Calculated properties

Hf9 N18 Sc8 Sr1 [P$\bar{3}$1m, No. 162] by r2SCAN -> mass density 9.04 g/cm3, atomization energy per atom 6.95 eV atom⁻¹, total density of states (TDOS) at E$_F$ 0.216 per eV per atom
Fe6Al7 [R-3m], (11-20) surface by r2SCAN -> work function Φ 4.44 eV
K2 O2 Sr1 [P$\bar{3}$m1, No. 164] by r2SCAN+rVV10 -> elastic shear modulus 20 GPa, Young's modulus 50 GPa
Pd4Ag3Hg [C2/m] by r2SCAN -> average volume per atom 16.3 Å3/atom